{"formula": "magnesium solute at the Σ7 CSL symmetric tilt boundary (321)[1̄11] in fcc iridium", "case": "solute coverage of one atom per 0.83 nm²", "xc": "r2SCAN meta-GGA", "remark": "this method missed its lab check", "lowest segregation energy, referenced to a substitutional site in bulk Ir (negative values favour segregation) [eV]": -0.17}